Simulation summary

Formula	System	Method	Remark	Result
amorphous Al79Nb21 oxide	-	r2SCAN+rVV10	a learned potential made the glass	density 3.75 g/cm³
amorphous Cu50Hf50	-	DFT (r2SCAN)	a learned potential made the glass	harmonic heat capacity (500 K) 0.203 J/(g K); harmonic heat capacity (600 K) 0.204 J/(g K)
amorphous Ni44P25Pt16Au15	-	DFT (r2SCAN)	a learned potential made the glass; this method failed its lab check	total thermal conductivity (100 K) 1.76 W/(m K); total thermal conductivity (150 K) 2.52 W/(m K); total thermal conductivity (200 K) 3.26 W/(m K); total thermal conductivity (250 K) 4.00 W/(m K); total thermal conductivity (400 K) 6.25 W/(m K); total thermal conductivity (500 K) 7.77 W/(m K)
amorphous Al2O3-La2O3-Y2O3-HfO2 (molar ratio 38:27.8:19.4:14.8)	-	r2SCAN+rVV10	a learned potential made the glass; this method failed its lab check; its conductivities tend to be low	Allen-Feldman thermal conductivity (600 K) 0.931 W/(m K)
amorphous Nb2O5-WO3-La2O3-SiO2 (molar ratio 25.9:50.3:14:9.8)	-	r2SCAN+rVV10	a learned potential made the glass	mean Born charge (La) 4.59 e; mean Born charge (Nb) 5.38 e; mean Born charge (O) -2.05 e; mean Born charge (Si) 3.78 e; mean Born charge (W) 5.04 e
amorphous Si73H27 at 2.288 g/cm³	-	r2SCAN+rVV10	a learned potential made the glass; this method failed its lab check; its conductivities tend to be low	Allen-Feldman thermal conductivity (100 K) 0.375 W/(m K); Allen-Feldman thermal conductivity (150 K) 0.479 W/(m K); Allen-Feldman thermal conductivity (200 K) 0.542 W/(m K); Allen-Feldman thermal conductivity (250 K) 0.582 W/(m K); Allen-Feldman thermal conductivity (400 K) 0.637 W/(m K); Allen-Feldman thermal conductivity (500 K) 0.652 W/(m K)
amorphous Se60Ge25Ga15	-	r2SCAN+rVV10	a learned potential made the glass; this method failed its lab check; its conductivities tend to be low	Allen-Feldman thermal conductivity (100 K) 0.165 W/(m K); Allen-Feldman thermal conductivity (150 K) 0.179 W/(m K); Allen-Feldman thermal conductivity (200 K) 0.186 W/(m K); Allen-Feldman thermal conductivity (250 K) 0.189 W/(m K); Allen-Feldman thermal conductivity (400 K) 0.193 W/(m K); Allen-Feldman thermal conductivity (500 K) 0.194 W/(m K)
amorphous B0.46N0.46H0.08 (2.975 g/cc)	-	r2SCAN+rVV10	a learned potential made the glass; the glass is under strong stress; this method failed its lab check; its conductivities tend to be low	Allen-Feldman thermal conductivity (100 K) 0.476 W/(m K); Allen-Feldman thermal conductivity (150 K) 0.894 W/(m K); Allen-Feldman thermal conductivity (200 K) 1.32 W/(m K); Allen-Feldman thermal conductivity (250 K) 1.71 W/(m K); Allen-Feldman thermal conductivity (400 K) 2.56 W/(m K); Allen-Feldman thermal conductivity (500 K) 2.90 W/(m K)
amorphous HfO2-SrO-Al2O3-ZrO2 (molar ratio 60.1:30.1:3.6:6.2)	-	DFT (r2SCAN)	a learned potential made the glass	static dielectric constant 15.654
amorphous SnO2-SiO2-Ga2O3 (molar ratio 81.9:14.5:3.6)	-	DFT (r2SCAN)	a learned potential made the glass	static dielectric constant 13.552
amorphous Ta2O5-ZrO2-La2O3 (molar ratio 38.5:46.2:15.4)	-	r2SCAN+rVV10	a learned potential made the glass; this method failed its lab check; its conductivities tend to be low	Allen-Feldman thermal conductivity (600 K) 0.887 W/(m K)
amorphous Al2O3-TiO2-HfO2 (molar ratio 41.8:41.1:17)	-	r2SCAN+rVV10	a learned potential made the glass; this method failed its lab check; its conductivities tend to be low	Allen-Feldman thermal conductivity (600 K) 1.49 W/(m K)
amorphous HfO2-Ta2O5 (molar ratio 72.6:27.4)	-	DFT (r2SCAN)	a learned potential made the glass	static dielectric constant 16.618
amorphous Se78As15Ge7	-	r2SCAN+rVV10	a learned potential made the glass; its conductivities tend to be high	Cahill-Pohl minimum thermal conductivity at 300 K 0.24 W/(m K); Cahill-Pohl minimum thermal conductivity at high temperature 0.25 W/(m K); longitudinal speed of sound 2.07 km/s; transverse speed of sound 1.13 km/s
amorphous In2O3-GeO2-SnO2 (molar ratio 42.9:37.1:20)	-	r2SCAN+rVV10	a learned potential made the glass; this method failed its lab check; its conductivities tend to be low	Allen-Feldman thermal conductivity (600 K) 0.850 W/(m K)
amorphous SiO2-MgO (molar ratio 79:21)	-	hybrid DFT (HSE06)	a learned potential made the glass	calculated gap with tail states 5.551 eV
amorphous Si52Al20Na16B12 oxide	-	r2SCAN+rVV10	a learned potential made the glass	harmonic heat capacity (100 K) 0.308 J/(g K); harmonic heat capacity (150 K) 0.463 J/(g K); harmonic heat capacity (200 K) 0.592 J/(g K); harmonic heat capacity (250 K) 0.699 J/(g K); harmonic heat capacity (300 K) 0.789 J/(g K); harmonic heat capacity (400 K) 0.925 J/(g K)
amorphous Al28.57Mg14.29O57.14	Al-site Nb (NbAl)	hybrid DFT (HSE06)	this method missed its lab check; a learned potential made the glass	standard deviation over sites of the vertical level above valence band (charge +2 to +1) 0.21 eV; standard deviation over sites of the vertical level above valence band (charge +1 to +2) 0.15 eV; standard deviation over sites of the vertical level above valence band (charge 0 to +1) 0.61 eV; standard deviation over sites of the vertical level above valence band (charge -1 to 0) 0.46 eV
amorphous Si82Mg18 oxide	-	r2SCAN+rVV10	a learned potential made the glass	Cahill-Pohl minimum thermal conductivity at 300 K 1.1 W/(m K); Cahill-Pohl minimum thermal conductivity at high temperature 1.3 W/(m K); longitudinal speed of sound 5.97 km/s; transverse speed of sound 3.55 km/s
amorphous Al2O3-La2O3 (47 mol% La2O3, balance Al2O3)	-	r2SCAN+rVV10	a learned potential made the glass; this method failed its lab check; its conductivities tend to be low	Allen-Feldman thermal conductivity (100 K) 0.391 W/(m K); Allen-Feldman thermal conductivity (150 K) 0.544 W/(m K); Allen-Feldman thermal conductivity (200 K) 0.652 W/(m K); Allen-Feldman thermal conductivity (250 K) 0.728 W/(m K); Allen-Feldman thermal conductivity (400 K) 0.849 W/(m K); Allen-Feldman thermal conductivity (500 K) 0.886 W/(m K)
amorphous Si54P29Ba17 oxide	-	r2SCAN+rVV10	a learned potential made the glass	mean Born charge (Ba) 2.64 e; mean Born charge (O) -1.63 e; mean Born charge (P) 3.41 e; mean Born charge (Si) 3.30 e
amorphous Ge48Se52	-	r2SCAN+rVV10	a learned potential made the glass; this method failed its lab check; its conductivities tend to be low	Allen-Feldman thermal conductivity (100 K) 0.179 W/(m K); Allen-Feldman thermal conductivity (150 K) 0.193 W/(m K); Allen-Feldman thermal conductivity (200 K) 0.199 W/(m K); Allen-Feldman thermal conductivity (250 K) 0.201 W/(m K); Allen-Feldman thermal conductivity (400 K) 0.205 W/(m K); Allen-Feldman thermal conductivity (500 K) 0.206 W/(m K)
amorphous Si oxynitride with 59% N	-	r2SCAN+rVV10	a learned potential made the glass; this method failed its lab check; its conductivities tend to be low	Allen-Feldman thermal conductivity (100 K) 0.457 W/(m K); Allen-Feldman thermal conductivity (150 K) 0.719 W/(m K); Allen-Feldman thermal conductivity (200 K) 0.920 W/(m K); Allen-Feldman thermal conductivity (250 K) 1.07 W/(m K); Allen-Feldman thermal conductivity (400 K) 1.34 W/(m K); Allen-Feldman thermal conductivity (500 K) 1.44 W/(m K)
amorphous Si0.9B0.1O0.47N0.99	-	r2SCAN+rVV10	a learned potential made the glass	electronic dielectric constant 3.49; static dielectric constant 7.09
amorphous SiO2-Ta2O5 (molar ratio 82.4:17.6)	-	a learned potential	-	density 3.632 g/cm³; number density 63.624 atoms/nm³; mean coordination of the cations 4.347
amorphous As38Se35Ge27	-	r2SCAN+rVV10	a learned potential made the glass; this method failed its lab check; its conductivities tend to be low	Allen-Feldman thermal conductivity (100 K) 0.148 W/(m K); Allen-Feldman thermal conductivity (150 K) 0.159 W/(m K); Allen-Feldman thermal conductivity (200 K) 0.163 W/(m K); Allen-Feldman thermal conductivity (250 K) 0.166 W/(m K); Allen-Feldman thermal conductivity (400 K) 0.168 W/(m K); Allen-Feldman thermal conductivity (500 K) 0.169 W/(m K)
amorphous Te40Se33Ge27	-	r2SCAN with HSE06's shift	a learned potential made the glass; this method failed a lab check: Tauc gap, between like materials	calculated Tauc gap 0.910 eV
amorphous As24Se39Te37	-	r2SCAN+rVV10	a learned potential made the glass; this method failed its lab check; its conductivities tend to be low	Allen-Feldman thermal conductivity at 300 K 0.134 W/(m K); thermal diffusivity at 300 K 0.108 mm²/s
amorphous Si0.55C0.2N0.07H0.18 (2.066 g/cc)	-	r2SCAN+rVV10	a learned potential made the glass	Young's modulus 98.598 GPa; mean bond length 2.045 Å; formation energy 0.077 eV/atom; pressure -4.013 GPa
amorphous Hf42Ti31Ta27 oxide	-	r2SCAN+rVV10	a learned potential made the glass	density 7.49 g/cm³
amorphous Ge16S84	-	r2SCAN+rVV10	a learned potential made the glass; this method failed its lab check; its conductivities tend to be low	Allen-Feldman thermal conductivity (100 K) 0.136 W/(m K); Allen-Feldman thermal conductivity (150 K) 0.148 W/(m K); Allen-Feldman thermal conductivity (200 K) 0.154 W/(m K); Allen-Feldman thermal conductivity (250 K) 0.158 W/(m K); Allen-Feldman thermal conductivity (400 K) 0.162 W/(m K); Allen-Feldman thermal conductivity (500 K) 0.163 W/(m K)
amorphous Se65Te20Ge15	-	r2SCAN+rVV10	a learned potential made the glass	density 4.608 g/cm³; Young's modulus 15.495 GPa; mean coordination 2.333; mean bond length 2.459 Å; formation energy -0.039 eV/atom